Computed values

We ran r2SCAN+rVV10 on the reaction HF(g) → F(surface) + 1/2 H2(g) on initially clean cubic TaN(100) after adsorption of 15.6 F atoms per nm² (lateral cell area of 0.77 nm²) (remark: not checked against measurements; a rebuilt layer, which a real surface needn't reach; r2SCAN+rVV10's magnetism here may be an artefact; the slab may be too thin; the starting surface has a lower form) and found that its mean differential reaction energy over the range from zero to this coverage is -1.87 eV.
When the reaction MoCp2Cl2* → MoCpCl2* + (Cp)* on Mo(110) precovered with 1.7 (Cp) per nm² (1.75 nm² cell) is calculated with rev-vdW-DF2 (remark: this method missed its lab check on clean surfaces' barriers; the path may rise further; any barrier to entering the layer is left out; only an estimate, as no saddle converged), the transition-state energy referenced to the vapor-phase reactant is -2.05 eV.
When the reaction Ni(iPr-dad)2* → Ni(iPr-dad)* + iPr-dad* on Ni/Si-terminated NiSi(111) precovered with 3.9 Cl per nm² (1.54 nm² cell, iPr-dad: 1,4-diisopropyl-1,4-diazabutadiene) is calculated with harmonic transition-state theory on r2SCAN+rVV10//rev-vdW-DF2 (remark: the same calculation in rev-vdW-DF2 missed its lab check on clean surfaces' barriers; includes a transfer of charge that depends on the cell, and is probably overstated; the search may have missed a lower arrangement of the layer; may be too fast, as any rise to the separated fragments isn't counted), the log₁₀ of the forward rate constant kf (s⁻¹) at 200 °C is -2.4, the log₁₀ of the forward rate constant kf (s⁻¹) at 300 °C is 0.5 and the log₁₀ of the forward rate constant kf (s⁻¹) at 400 °C is 2.5.
When the transition state of the gas-phase silylation NiCp(NO) + SiH4 → Ni(SiH3)(NO) + CpH (reaction path with 2S+1 = 1) is calculated with ωB97X-D3(BJ) (remark: spin-contaminated), the imag. freq. (abs. value) is 956 1/cm, the length of the extra nickel-hydrogen bond connecting the two reaction partners is 1.52 Å, the Ni-H MBO (additional reactant–reactant bond) is 0.50, the Hirshfeld partial charge summed over the first reactant's atoms is 0.11 e and the absolute net spin density on the first-reactant fragment is 0.02.
We ran G0W0@ωB97X-D3(BJ)//ωB97X-D3(BJ) on gaseous Ga(dmae) (name: (2-dimethylaminoethoxo)gallium) (remark: not checked against measurements) and found that its binding energy of occupied level 20, counted from the highest, with levels of like energy grouped is 29.7 eV.
When an O atom (bonded to 1 Ga and 3 Zn; 2.87 Å from the defect) at an O vacancy with one H 2.2 Å away (charge -1; as H on metal; the missing O was bonded to 1 In, 1 Ga and 2 Zn; the metals nearest to the vacant site are Ga at 1.7 Å, Zn at 1.8 Å, Zn at 2.3 Å, In at 2.4 Å and Zn at 2.9 Å) in a-InGaZnO4 obtained at a quenching rate of 3 K ps⁻¹ is calculated with HSE06 on r2SCAN geometries (remark: such values missed their lab check; a learned potential made the glass; metals trap two of the electrons, and in HSE06 such forms are almost never as stable as charge +1), the NQCC C_Q for ¹⁷O is 2.27 MHz.
We ran HSE06 + transition-state theory with a kT/h prefactor on an O vacancy near the interface of SiO2 on the polar faces of Al0.25Ga0.75N (5.9 Å into the amorphous SiO2 from interface 1, the metal face, (0001), of Al0.25Ga0.75N against SiO2, total charge 0, reaction: among the atoms of Si-Si + H2, a step that breaks H-H and forms Si-H and Si-H) (remark: one path at one site in one model; a more direct path may be much lower; may include a change elsewhere in the stack; not checked against measurements) and found that its log10(k_reverse [s⁻¹]) at 125 °C, incl. ZPE is -43.5 and its log10(k_reverse [s⁻¹]) at 400 °C, incl. ZPE is -20.2.
When Na on B's site in cubic BAs [F-43m] (charge -2, Na relaxed off the site, like an interstitial beside a vacancy, no free-carrier scattering, 1e20 defects/cm³) is calculated with r2SCAN + T-matrix and Boltzmann transport (remark: this method missed its lab check on dopants that give free carriers), the lattice thermal conductivity at 300 K with a boundary scattering length of 20 nm is 15.0 W/m·K, the lattice thermal conductivity at 300 K with a boundary scattering length of 100 nm is 30.3 W/m·K and the lattice thermal conductivity at 300 K with a boundary scattering length of 1000 nm is 47.3 W/m·K.
We ran PBE0-D3(BJ)//ωB97X-D3(BJ) on the gas-phase dissociative ionization e⁻ + Mo(CO)5(SMe2) → Mo(CO)4(SMe2) + CO⁺ + 2 e⁻ (remark: not checked against measurements) and found that its thermochemical threshold Eth(0 K) is 15.61 eV.
When (CH3)3CNH2 adsorbed on Hf/N-terminated HfN(100) is calculated with rev-vdW-DF2 (remark: this method missed its lab check), the Ead (negative = bound) is -1.27 eV and the formation energy referenced to gas-phase CH4, NH3 and H2 is 1.33 eV.
We ran LAK on r2SCAN geometries on a Ga atom (bonded to 4 O; 3.72 Å from the defect) at an O vacancy (charge 0; the missing O was bonded to 2 In and 1 Ga; nearest metals In at 1.5 Å, In at 1.8 Å, Ga at 2.2 Å, In at 3.6 Å and Ga at 3.7 Å) in In-Ga-Zn oxide (amorphous, 3:2:1 metal atomic ratio) (remark: such values missed their lab check; a learned potential made the glass; the structure isn't a minimum in HSE06) and found that its nuclear quadrupole coupling constant C_Q of ⁷¹Ga is -7.7 MHz.
When Ge on Hf's site in HfSiO4 [I41/amd] (charge +1, spin 1/2, about C1 symmetry, nucleus: O with 1 Si at 1.67 Å and 1 Hf at 2.16 Å, with the most spin) is calculated with r2SCAN on HSE06 geometries (remark: in a test radical the isotropic part was over 25% off the all-electron value), the ¹⁷O isotropic hyperfine coupling constant is -78.4 MHz and the uniaxial hyperfine constant b of the oxygen-17 nucleus (A∥ = a + 2b) is -96.8 MHz.
When the gas-phase oxidative-addition pathway from Rh(CH2CHCH2)(CO) + HBr to RhH(CH2CHCH2)Br(CO) is calculated with ωB97X-D3(BJ), the ΔSr(T = 298 K, P = 1 bar) is -144.3 J/(mol K) and the ΔZPVE from reactants to products is 10.0 kJ mol⁻¹.
We ran HISS on C_Si near the SiO2/4H-SiC polar-face interfaces (model 3) (site bonded to 3 C + 1 O, 0.8 Å into 4H-SiC from interface 1 on its Si face (0001) against SiO2) (remark: one site in one model; the same calculation in HSE06 missed its lab check) and found that its thermodynamic charge-state transition energy (0/-1) measured from the valence band top of 4H-SiC is 2.85 eV and its thermodynamic charge-state transition energy (-1/-2) measured from the valence band top of 4H-SiC is 3.55 eV.
We ran DFT-r2SCAN on the recoil ejection of F from the surface of initially bare Al(110), then modified (added F: 6.7 per nm²) (kick along the outward normal to the F atom, which has 1 F-Al bond to the surface and is outermost, 0.90 nm² cell at 0 K) and found that its F–Al bond length to the surface before the recoil is 1.64 Å, its net atomic charge from Bader analysis of the F atom about to be kicked is -0.84 e and its average net atomic charge (Bader) per Al atom bonded to it before the recoil is applied is 2.53 e.
When a single Nb-for-Si substitution 2.8 Å deep in the Si/Ti-terminated C54-TiSi2(131) slab (lattice parameters a < b < c) is calculated with rev-vdW-DF2 (remark: this method missed its lab check on pure metals), the substitutional energy of Nb at the Si site (μ_Nb and μ_Si from the pure solids) is 1.13 eV and the energy change on moving the impurity to this site from an equivalent site 4.6 Å below the surface is -0.32 eV.
We ran DFT-r2SCAN on an O atom (bonded to 3 Ga at 1.84 to 1.89 Å) in amorphous In-Ga oxide (In:Ga = 1:2) (defect-free, quenched sample 6) (remark: such values missed their lab check; a learned potential made the glass) and found that its NQCC C_Q for ¹⁷O is 4.99 MHz and its ηQ is 0.86.
When an O atom (bonded to 2 Ga and 1 Zn; 3.53 Å from the defect) at interstitial H (charge -1; as H on metal; nearest metals Zn at 1.7 Å, Ga at 1.9 Å, Ga at 2.8 Å, In at 2.8 Å and Zn at 2.9 Å) in In-Ga-Zn oxide (amorphous, 1:3:6 metal atomic ratio) is calculated with DFT-r2SCAN (remark: such values missed their lab check; a learned potential made the glass; usually not the lowest form at this charge), the NQCC C_Q for ¹⁷O is 5.20 MHz and the ηQ is 0.34.
We ran DFT-r2SCAN on the Mg–P complex (Mg_In–P_In) in zincblende InP (charge 0, C1 symmetry, local vibrational mode: the 3rd highest of 12 found about its light atoms) (remark: further local modes may be missing; less sure, as it changed much with one k-point; may lie within the host's longitudinal optical band) and found that its harm. freq. is 360 1/cm and its harmonic frequency with ²⁶Mg replacing ²⁴Mg at the defect's Mg site is 359 1/cm.
When the gas-phase addition Mo((CH3)3CN)2Cl2 + NH3 → Mo((CH3)3CNH)((CH3)3CN)(NH2)Cl2 is calculated with transition-state theory with Eckart tunneling on r2SCAN-D4//ωB97X-D3(BJ) (remark: not checked against measurements; may be far slower at low pressure), the log₁₀[k∞(100 °C)/(cm³ molec⁻¹ s⁻¹)] is -24.1, the log₁₀[k∞(200 °C)/(cm³ molec⁻¹ s⁻¹)] is -22.1, the log₁₀[k∞(300 °C)/(cm³ molec⁻¹ s⁻¹)] is -20.8 and the log₁₀[k∞(400 °C)/(cm³ molec⁻¹ s⁻¹)] is -19.7.
When interstitial O at the coincidence interface of Al3Sc(111) with O-terminated α-quartz SiO2(0001) (one solute atom per 0.87 nm², with SiO2 strained 1.7% and 1.7% to fit a 3:4 surface-cell match at 30° rotation) is calculated with DFT-r2SCAN (remark: not checked against measurements; an idealized interface, with no sites tried inside the SiO2; the partner has distorted; the fracture surfaces are metastable; may depend strongly on the coverage; a lower structure may exist; the conductor would break within itself first; the bare oxygen-rich face may have a lower form), the ΔEFS of an interstitial solute, bulk Al3Sc site to Al3Sc fracture surface (negative if bound) is -1.94 eV.
When breakdown of SiF3CH3 already adsorbed on Si/Ti-terminated Ti5Si3(0001) into CH3* and SiF3* is calculated with RPBE//rev-vdW-DF2 (remark: not checked against measurements; the program warned about an electronic state), the reaction energy relative to isolated adsorbed species, without coadsorbate interactions is -0.78 eV.
When the Ca–Li complex (Ca_Ga–Li_Ga) in beta-Ga2O3 [#12] (charge 0, spin 1/2, on the Ga site with 4 O at a mean 1.84 Å and the Ga site with 6 O at a mean 2.00 Å, about C1 symmetry, nucleus: Ga with 5 O at 1.87 to 2.04 Å, 3.95 Å from the atom with the most spin) is calculated with PBEsol on HSE06 geometries (remark: the isotropic part lacks core polarization), the A_iso(⁶⁹Ga) is -5.10 MHz and the axial hyperfine coupling constant b of ⁶⁹Ga (with A∥ = a + 2b) is 0.47 MHz.
We ran rev-vdW-DF2 on RhF6 on F/Rh(111) at an F precoverage of 9.9 atoms/nm² (simulation cell of 1.01 nm² in the surface plane) and found that its net adsorbate charge (Bader partitioning of the electron density) is -0.88 e, its ΔΦ_ads is 0.75 eV and its harmonic ν_max of the adsorbate is 655 1/cm.
When an O vacancy with 2 N in place of 2 O beside it near the interface of amorphous Al2O3 on β-Ga2O3(-201) (1.1 Å into the amorphous Al2O3 from interface 1) is calculated with DFT-r2SCAN (remark: one site in one model; one charge is only metastable; the glass itself may hold the carrier; involves a charge at which two N have bonded as N2 or its anion; the defect moves or rebonds away from this site; includes a wider rearrangement of the stack; the same calculation in HSE06 missed its lab check), the thermodynamic transition level ε(+4/+3) relative to the β-Ga2O3 VBM is -0.02 eV and the thermodynamic transition level ε(+4/+2) relative to the β-Ga2O3 VBM is -0.28 eV.
We ran r2SCAN ΔSCF on the Sn–Cu complex (Sn_Hf–Cu_i) in monoclinic HfO2 [#14] (charge +3, atom: O with 1 Cu at 1.83 Å, 2 Hf at 2.18 to 2.20 Å and 1 Sn at 2.29 Å, 1.8 Å from the defect) (remark: such values missed their lab check; less sure, as charge may have moved towards the hole) and found that its O 1s BE shift referenced to the same crystallographic site in the pristine host is 1.40 eV, its ΔEB(O 1s) relative to the perfect-crystal O site average is 1.16 eV and its screening contribution to the O 1s binding-energy shift with respect to the corresponding site in the pristine crystal is -0.62 eV.
We ran DFT-HSE06 on the Ca–Mg complex (Ca_La–Mg_Al) in rhombohedral LaAlO3 [#167] (energetically preferred configuration in each charge state) (remark: rough, as the host's stress is far from linear; it may have changed its form; not checked against measurements) and found that its E_form(ε = +1%) − E_form(ε = 0), uniaxial σ ∥ [100], q = 0, lowest-energy orientation is -79 meV.
When the reaction CoCp2(g) + 10/3 SiH2Cl2(g) → CoSi2(s) + 2/3 CpH(g) + 4/3 SiHCl3(g) + 10/3 C2H2(g) + H2(g) + 8/3 HCl(g) is calculated with rev-vdW-DF2 (remark: this method missed its lab check, putting depositions too far uphill), the ΔE_rxn (electronic) is 6.92 eV, the ΔrG at 200 °C, pi = 1 bar for every gas is 3.48 eV, the ΔrG at 300 °C, pi = 1 bar for every gas is 2.83 eV and the ΔrG at 400 °C, pi = 1 bar for every gas is 2.18 eV.
When an O atom (bonded to 1 Ga and 3 Zn; 3.87 Å from the defect) at interstitial H (charge +1; as a hydroxyl; nearest metals Ga at 2.4 Å, Zn at 2.7 Å, Ga at 2.8 Å, Zn at 2.8 Å and Ga at 3.4 Å) in amorphous ternary oxide containing gallium and zinc in a mole ratio of 1 to 1 is calculated with DFT-r2SCAN (remark: such values missed their lab check; a learned potential made the glass), the NQCC C_Q for ¹⁷O is -2.79 MHz and the ηQ is 0.47.
When a regular O atom (as a self-trapping site) near the interface of amorphous Al2O3 on amorphous InGaZn4O7 (within a-Al2O3, 1.8 Å beyond interface 1, first shell of 2 Al) is calculated with TASK (remark: one site in one model; shallow levels aren't counted), the stable charge state across the a-InGaZn4O7 band gap is 0.00 e.
When an O atom (neighbours Zn at 2.06 Å (which has 6 O), In at 2.10 Å (5 O), Zn at 2.11 Å (5 O), In at 2.37 Å (6 O)) in In-Ga-Zn oxide (amorphous, 2:1:3 metal atomic ratio) (defect-free, melt-quenched sample 2, broadened by 1 eV, energy scale aligned to the experimental peak of ZnO) is calculated with r2SCAN with half a core hole (remark: not checked against measurements; a learned potential made the glass), the σ_peak (O K-edge absorption, 1st of 2 peaks) is 0.94 Mb and the O K-edge XANES peak height (absolute cross section, 2nd of 2 peaks) is 0.83 Mb.
When HCHO* → HCO* + H* on Al/Cu-terminated θ-CuAl2(101) is calculated with harmonic transition-state theory on r2SCAN+rVV10//rev-vdW-DF2 (remark: the same calculation in rev-vdW-DF2 missed its lab check on barriers; the surface itself rearranges), the lg(k_rev/s⁻¹) at 300 °C, site-normalised, unit coverages is 6.4.